DFT results

amorphous SiO2 with 1.4 free OH per nm², one impact of a neutral 25 eV Kr atom, incident along the normal, aimed at a point 0.1 Å from the highest Si atom, on a line that passes 1.28 Å from O at the top and 1.96 Å from H 0.1 Å above the top, slab at 0 K, depths below the host's highest atom, negative above it
functional: r2SCAN molecular dynamics
remark: the total energy wasn't well conserved; one trajectory, not a mean; a learned potential made the glass
E_kin,proj(t = 121.3 fs): 0.34 eV
E_kin,proj(t = 161.8 fs): 0.36 eV
E_kin,proj(t = 203.2 fs): 0.42 eV
E_kin,proj(t = 284 fs): 0.51 eV
E_kin,proj(t = 324.5 fs): 0.53 eV